Calculated properties

optB88-vdW//rev-vdW-DF2 predicts that the dissociation step H₂(a) → 2 H(a) over Rh(211) with an acac surface density of 2.2 nm⁻² (1.78 nm² cell, acac: acetylacetonate) (remark: not checked against measurements; it may split as it lands) has a reaction energy (each species adsorbed separately) of -0.58 eV.
r2SCAN on r2SCAN+rVV10 geometries predicts that the reaction Ge-Se + H2O → Ge-OH + H-Se of one molecule with one Ge-Se bond in amorphous-phase GeSe₂ (attack on Ge bonded to 4 Se, cleaving one typical 2.36 Å bond to Se that bridges 2 Ge at 95°) (remark: the same calculation in r2SCAN+rVV10 missed its lab check on reaction energies; a learned potential made the glass; other bonds change too) has a reaction energy (from the free gas and the empty glass, negative if favourable) of 0.52 eV.